Calculated properties

a sulfur adatom on aluminum (111) was studied in DFT-PBEsol (remark: not checked against measurements), where its adsorption energy from the free atom (negative if bound) equals -5.433 eV. Within RPBE, an isolated Co atom adsorbed on Rh(111) covered by two pseudomorphic Ru overlayers (remark: the same calculation in r2SCAN+rVV10 missed its lab check on metal adatoms; the added element's arrangement is assumed) is found to have an adsorption energy from the free atom (negative if bound) of -3.439 eV.